DFT results

hexagonal Au3BaPt2 (P6/mmm, #191)
functional: r²SCAN
theoretical band-gap energy: 0.00 eV

Sc3ZnAl3Ge2 (P-62m)
functional: GGA-PBEsol
theoretical band-gap energy: 0.00 eV

Li4SrBi2 (R-3m)
functional: r2SCAN+rVV10
theoretical band-gap energy: 0.86 eV

ScInSe2 (R3m), (11-20) surface, 3.8 Å film
functional: MVS
theoretical band-gap energy: 2.30 eV

CaMg5Cu2 (Immm)
functional: HSE
theoretical band-gap energy: 0.00 eV

orthorhombic Bi2S2Se (Immm, #71), (010)-oriented surface, 13.8 Å film
functional: rev-vdW-DF2
theoretical band-gap energy: 0.94 eV

tetragonal Co5Fe (P4/mmm, #123), (101)-oriented surface, 14.3 Å film
functional: HSE12
theoretical band-gap energy: 0.00 eV

tetragonal Cu2Ge (P4/nmm, #129)
functional: SCAN+rVV10
theoretical band-gap energy: 0.00 eV

monoclinic AlCo2Nb2 (C2/m, #12)
functional: HSE
theoretical band-gap energy: 0.00 eV

orthorhombic Hf3In5 (Cmmm, #65)
functional: r²SCAN
theoretical band-gap energy: 0.00 eV

orthorhombic Ni3P (trinickel phosphide) (Cmcm, #63), (001)-oriented surface, 16.4 Å film
functional: r2SCAN+rVV10
theoretical band-gap energy: 0.00 eV
experiment: bulk Ni3P (I-4): band gap 0 eV (a metal, no gap)

trigonal Br6CrMgRb (P312, #149), (11-20)-oriented surface, 10.0 Å film
functional: HISS
theoretical band-gap energy: 2.83 eV

rhombohedral Mo5Ta2 (R-3m, #166), (10-11)-oriented surface, 7.6 Å film
functional: GGA-PBEsol
theoretical band-gap energy: 0.00 eV

tetragonal GaLa3O (P4/mmm, #123), (110)-oriented surface, 5.3 Å film
functional: HSE
theoretical band-gap energy: 0.00 eV

InAl4GaSe5S (Cm)
functional: mBJ
theoretical band-gap energy: 1.96 eV

orthorhombic S4SeTeW3 (Imm2, #44)
functional: rev-vdW-DF2
theoretical band-gap energy: 0.28 eV

tetragonal GaInMoNi12V (I4mm, #107)
functional: vdW-DF3-opt2
theoretical band-gap energy: 0.00 eV

CaIrGa3 (I4mm)
functional: HSE
theoretical band-gap energy: 0.00 eV

monoclinic As3GaIn3P (Cm, #8), (010)-oriented surface, 10.5 Å film
functional: HSE
theoretical band-gap energy: 1.49 eV

HgZn2SSe2 (I-4m2)
functional: HSE
theoretical band-gap energy: 1.39 eV

In2Ga2P3As (P3m1), (11-20) surface, 8.0 Å film
functional: r2SCAN+D3(BJ)
theoretical band-gap energy: 1.83 eV

monoclinic N6NbTa7 (C2/m, #12)
functional: HSEsol
theoretical band-gap energy: 0.00 eV

Mg2AgInSe4 (Cm), (010) surface, 4.3 Å film
functional: BLYP
theoretical band-gap energy: 1.98 eV

trigonal Al3GaN3Sb (P3m1, #156), isolated sheet, 2 layers
functional: HSE
theoretical band-gap energy: 0.00 eV